First-principles data

diamond cubic Si, As at an interstitial site, M_tot = 0 μ_B at q = +3, M_tot = 1 μ_B at q = +2 | DD-r2SCAN (remark: the same atoms are lower as another defect; it has rearranged away from the named sites; one charge is never the lowest (negative U); such values missed their lab check) | Franck–Condon energy E_FC in final charge state +3, from the ground-state geometry of initial charge state +2: 0.96 eV | Franck–Condon energy E_FC in final charge state +2, from the ground-state geometry of initial charge state +3: 0.04 eV
Pca2_1 HfO2 (111) slab in vacuum (5 cation layers), top and bottom surfaces each with 1 adsorbed HF per 45 Å² cell, polar direction c | PBEsol on r2SCAN+rVV10 geometries (remark: not checked against measurements; includes the effect of the field from its faces' net charge) | surface excess energy per unit area relative to the parent crystal and gaseous HF at 0 K, averaged over both sides: 0.681 J/m2 | energy above the monoclinic bulk (space group P21/c), with HF referenced to the free molecule at 0 K: 251.0 meV per cation | integral adsorption energy per HF, starting from the uncovered film (negative for exothermic uptake): -2.077 eV
gaseous TiOI⁻, triplet, anion of: iodooxotitanium | ωB97M-V//ωB97X-D3(BJ) (remark: the singlet is spin-contaminated, so the true gap is probably about twice this) | electronic energy difference (singlet minus triplet): 0.14 eV
amorphous In-Zn oxide (In:Zn = 2:1), In atom (neighbours O at 2.12, 2.15, 2.16, 2.17 and 2.19 Å; nearest metal Zn at 3.05 Å; 4.79 Å from the defect) at an O vacancy (charge +1; the missing O was bonded to 2 In and 1 Zn; nearest metals Zn at 2.0 Å, In at 2.0 Å, In at 2.0 Å, In at 3.6 Å and Zn at 3.6 Å) | HSE06 on r2SCAN geometries (remark: a learned potential made the glass; the structure isn't a minimum in HSE06; it may ionize in a larger cell; this form is never the stable one in HSE06) | s-channel spin population in the atom's projector augmented-wave sphere: 0.002 electrons | p spin population ρ_p inside the atom's PAW sphere: 0.000 electrons | d-orbital spin population in the atom's PAW sphere: 0.000 electrons
amorphous indium gallium oxide with an atomic In:Ga ratio of 1:5, O atom (bonded to 1 In and 2 Ga; 3.48 Å from the defect) at an O vacancy holding one H (charge -1; as H on metal; the missing O was bonded to 3 Ga; nearest metals Ga at 1.9 Å, Ga at 2.0 Å, Ga at 2.6 Å, Ga at 3.2 Å and Ga at 3.4 Å) | HSE06 on r2SCAN geometries (remark: such values missed their lab check; a learned potential made the glass; metals trap two of the electrons, and in HSE06 such forms are almost never as stable as charge +1) | nuclear quadrupole coupling constant C_Q of ¹⁷O: 5.72 MHz
α-cristobalite SiO2(101), θ(F) = 4.9 nm⁻², ligand transfer F* + Si(CH3)4 → CH3* + SiF(CH3)3, which hands CH3 to a top Si atom (originally bonded to 3 O and 1 F), 1.63 nm² surface cell | r2SCAN+rVV10 (remark: this method missed its lab check on barriers) | activation energy E_a, referenced to the adsorbed state: 2.52 eV | transition-state energy vs. reactants at infinite separation: 2.17 eV | backward barrier from the adsorbed product state: 2.80 eV | effective activation energy E_a,eff (largest uphill climb from any state to a later one, desorption included): 2.52 eV
O vacancy decorated with NH near the interface of amorphous HfO2 on amorphous In2O3, at a depth of 2.0 Å in amorphous HfO2 from interface 1 | TASK (remark: one site in one model; the passivant doesn't stay bonded at the defect; includes a wider rearrangement of the stack; the same calculation in HSE06 missed its lab check) | (+4/+2) charge transition level above the a-In2O3 VBM: 1.18 eV | (+2/0) charge transition level above the a-In2O3 VBM: 1.09 eV
Sc/F co-substituted polar orthorhombic ZrO2, Sc at 12.5% of the cation sublattice and F at 6.25% of the anion sublattice, σ = 0, single SQS configuration, Zr28Sc4O60F4 | HSE06 (remark: not checked against measurements) | calculated bandgap energy (counting any defect levels): 5.62 eV
Al(C2H5)3Cl adsorbed on Al/Co-terminated CoAl(110) | r2SCAN+rVV10//rev-vdW-DF2 (remark: the same calculation in rev-vdW-DF2 missed its lab check; the slab's lower magnetic state isn't used) | formation energy taking Al(s), CH4(g), HCl(g) and H2(g) as the reference states: 1.51 eV
amorphous 10:1:1 indium-gallium-zinc oxide, O atom (bonded to 2 In and 2 Ga; 3.54 Å from the defect) at interstitial H (charge -1; as a hydroxyl; nearest metals In at 2.6 Å, In at 2.7 Å, In at 2.7 Å, In at 2.8 Å and In at 2.9 Å) | r2SCAN (remark: not checked against measurements; a learned potential made the glass; it may ionize in a larger cell; metals trap two of the electrons, and in HSE06 such forms are almost never as stable as charge +1; without the cell's charged background, about 0.2 eV higher per unit of positive charge; with the core hole its sign may differ) | initial-state O 1s core-level shift (CLS) from the mean O binding energy in the defect-free film: -0.27 eV | initial-state ΔBE(O 1s) vs. the same atom without the defect: 0.05 eV
gaseous W(C6H6)2, name: bis(benzene)tungsten | binary-encounter-Bethe (BEB) theory on Hartree-Fock orbitals with an ωB97M-V threshold (remark: not checked against measurements; Hartree-Fock's electronic state may differ from DFT's) | total electron-impact ionization cross section Q_ion(8 eV): 5.21 Å² | total electron-impact ionization cross section Q_ion(10 eV): 7.91 Å² | total electron-impact ionization cross section Q_ion(12 eV): 10.7 Å² | total electron-impact ionization cross section Q_ion(15 eV): 14.7 Å² | total electron-impact ionization cross section Q_ion(20 eV): 21.4 Å² | total electron-impact ionization cross section Q_ion(30 eV): 30.7 Å²
Br_Si in NbSi2(10-12) (Si-terminated, top-plane site), Br moves off-site on relaxation | rev-vdW-DF2 (remark: this method missed its lab check on pure metals) | Br_Si defect formation energy with chemical potentials fixed by gas-phase HBr minus ½ H2 for Br and the elemental solid for Si: -1.16 eV | segregation energy E_seg with respect to the same type of site at a depth of 4.1 Å (negative if this site is favoured): -3.83 eV
gaseous AlCl2(dmp), name: dichloro(3-dimethylaminopropyl)aluminium | r2SCAN-D4//ωB97X-D3(BJ) (remark: not checked against measurements; the ion is at best metastable; a dipole-bound anion wouldn't show in this basis) | adiabatic electron affinity (EA_a): -0.40 eV
gaseous ZnCp2⁻, doublet, rearranged, anion of: bis(cyclopentadienyl)zinc | ωB97X-D3(BJ) | minimum Zn-C distance: 2.194 Å
polar orthorhombic (Pca21) HfO2 with N on 1.56% of the anion sites and F on 1.56% of the anion sites, σ = 0, Hf32O62NF simulation cell, monodomain, direction 1 = longest axis, direction 3 = +P defined from the fluorite structure | PBEsol (remark: not checked against measurements) | piezoelectric stress coefficient e33: -1.21 C/m2 | piezoelectric stress coefficient e31: -1.50 C/m2 | piezoelectric stress coefficient e32: -1.36 C/m2 | piezoelectric stress coefficient e15: -0.23 C/m2 | piezoelectric stress coefficient e24: 0.65 C/m2
third transition state in the aqueous cleavage of the Si-N bond of Si(OH)3-NH2 (a cluster model of silicon nitride) by NH2OH (by its O), 3 further explicit waters, etchant at 1 mol/L, associative path; at this point: Si-N breaks | B3LYP-D4/C-PCM | Si–N(leaving group) distance: 2.604 Å | magnitude of the imaginary vibrational frequency: 77 cm^-1
pair of neutral Sr and Y atoms in vacuum, state: lowest found, energy reference: free atoms | scalar-relativistic CCSD(T) (remark: not checked against measurements; less sure, as one determinant describes the pair poorly) | interatomic potential energy U(r) at r = 2 Å: 6.542 eV | interatomic potential energy U(r) at r = 2.2 Å: 3.742 eV | interatomic potential energy U(r) at r = 2.4 Å: 2.303 eV | interatomic potential energy U(r) at r = 2.6 Å: 1.330 eV | interatomic potential energy U(r) at r = 2.8 Å: 0.684 eV
pair of neutral In and Xe atoms in vacuum, lowest-energy state found, separate α and β spatial orbitals | scalar-relativistic MP2 (remark: less sure, as one determinant describes the pair poorly; unlike r2SCAN's) | difference between the numbers of majority- and minority-spin electrons at 0.6 Å: 3
cubic SiC (3C, F-43m) doped with 4.5×10²⁰ cm⁻³ As (0.926% of the C sites), periodic neutral impurities, r2SCAN lattice of the undoped host, spin-orbit coupling neglected | LAK on r2SCAN geometries (remark: not checked against measurements) | Fermi-surface band velocity as a fraction of the undoped band's, corrected for folding by the dopant superlattice: 1.01 | Bloch character of the unfolded band at the Fermi energy: 85 % | arsenic admixture in the band at the Fermi energy: 1.6 % | wavefunction weight of the undoped band on the replaced atom at k_F: 0.2 %
the reaction SiCH3* + H* → CH4* + Si* on Si-terminated C54-TiSi2(111) | harmonic transition-state theory on optB88-vdW//rev-vdW-DF2 (remark: the same calculation in rev-vdW-DF2 missed its lab check on barriers) | log10 of the forward rate coefficient in s⁻¹ per surface site at 200 °C, for unit coverages of the reactants: -10.2 | log10 of the forward rate coefficient in s⁻¹ per surface site at 300 °C, for unit coverages of the reactants: -6.1 | log10 of the forward rate coefficient in s⁻¹ per surface site at 400 °C, for unit coverages of the reactants: -3.2
β-Ga2O3 (C2/m), Te incorporated on the O sublattice, most stable geometry for each charge state | r2SCAN (remark: not checked against measurements) | defect relaxation volume in charge state +2 at E_F = E_VBM: 18.3 Å³ | relaxation volume in charge state +2 with the Fermi level at the conduction band minimum: 32.7 Å³ | ∂E^f/∂ε_biax, (001) plane, tensile ε > 0, q = +2, E_F = VBM: -175 meV/% | strain derivative of the defect formation energy under uniaxial tension along [100], charge state +2, Fermi level at the VBM: -15 meV/%
SiH2Cl adsorbed on Si-terminated HfSi(210) (axes b < c < a) | rev-vdW-DF2 | adsorbate net charge from Bader charge analysis: -0.72 e | ΔΦ upon adsorption (1 adsorbate per 1.07 nm²): 0.22 eV | upper end of the adsorbate's harmonic vibrational spectrum: 2084 cm^-1
Cu2O(100) with 5.6×10¹⁴ cm⁻² bridging OH (copper native oxide model), reaction O-H* + Mo(NMe2)4 → O-Mo(NMe2)3* + HNMe2 (Mo(NMe2)4 = tetrakis(dimethylamido)molybdenum), 1.43 nm² supercell | r2SCAN+rVV10 | d_TS(H–N) of the bond formed in the reaction: 1.11 Å | d_TS(Mo–O) of the bond formed in the reaction: 2.96 Å | O–H separation at the saddle point for the bond that breaks: 1.46 Å | Mo–N separation at the saddle point for the bond that breaks: 2.10 Å | lower bound on the imaginary frequency of the transition state: 29 cm^-1 | zero-point correction to the TS energy referenced to the separated reactants: 0.05 eV
single Bi atom on freestanding graphene with a V3 defect, relaxed adsorption geometry | r2SCAN+rVV10 | QTAIM charge of Bi: 1.10 e | minimum Bi–C distance: 2.19 Å
surface reaction CH3CO(ads) + O(ads) → CH2CO(ads) + OH(ads) on W(110) | rev-vdW-DF2 | carbon-hydrogen distance in the activated complex (bond being broken): 1.51 Å | H-O separation at the saddle point for the nascent bond: 1.19 Å | transition-state imaginary-mode wavenumber with immobile slab atoms, sign dropped: 1252 cm^-1 | net adsorbate charge at the transition state from Bader analysis: -2.07 e | ΔZPE‡ (forward): -0.13 eV
pair of neutral H and Br atoms in vacuum, lowest electronic state obtained, classical binary collision, repulsive part of the potential only, energy in the centre-of-mass frame | scalar-relativistic MP2 (remark: not checked against measurements) | momentum-transfer cross section at 100 eV: 0.919 Å² | momentum-transfer cross section at 300 eV: 0.404 Å² | momentum-transfer cross section at 1000 eV: 0.141 Å² | momentum-transfer cross section at 3000 eV: 0.0450 Å²
Ru(0001), with a quarter layer of O in hcp hollows (2×2), Cl atom (bonded to B, and to 2 Ru of the surface) of intact adsorbed BCl3, coverage 0.99 per nm² | r2SCAN ΔSCF on r2SCAN+rVV10 geometries (remark: not checked against measurements; at best metastable, as a reacted form is lower) | BE(Cl 2p3/2) + Φ(adsorbate-free surface) − BE(Cl 2p3/2, Cl bonded to B in BCl3 gas): -2.62 eV | initial-state component of the Cl 2p3/2 binding energy shift with respect to Cl bound to B in gaseous BCl3, vacuum-referenced by adding the adsorbate-free surface's work function: 0.81 eV | final-state term of ΔBE(Cl 2p3/2) vs. Cl bonded to B in gas-phase BCl3, after adding the work function Φ of the adsorbate-free surface: -3.43 eV
reaction 31 NiCp2(g) + 12 SiCl4(g) + 55 H2(g) → Ni31Si12(s) + 62 CpH(g) + 48 HCl(g) | ωB97M(2) with measured sublimation enthalpies and rev-vdW-DF2's formation energy of the solid (remark: the same calculation in ωB97M-V missed its lab check) | reaction enthalpy at 298 K: 20.07 eV
gas-phase dissociative ionization e⁻ + SiMe2F → SiMeF + CH3⁺ + 2 e⁻ | ωB97M-V//ωB97X-D3(BJ) (remark: not checked against measurements) | thermochemical threshold at 0 K: 11.95 eV
[1-10]-axis Σ11 (113) symmetric tilt CSL boundary in Ag (fcc) | r2SCAN | distance from the centre of the largest interstitial void to the nearest atomic nucleus: 2.21 Å
the gas-phase dissociative electron attachment e⁻ + RuClBr3 → RuClBr2⁻ + Br | r2SCAN-D4//ωB97X-D3(BJ) (remark: not checked against measurements) | thermochemical threshold at 0 K: -1.21 eV
hydroxylated monoclinic ZrO2(-111) with 4.5 bridging OH nm⁻², reaction Mo(CO)6 → MoC6O6* (in which its C bonds to the surface's O), 1.33 nm² supercell | r2SCAN+rVV10 (remark: this method missed its lab check on barriers) | activation energy E_a referenced to the adsorbed state: 0.81 eV | E_TS − E(separated reactants): 0.10 eV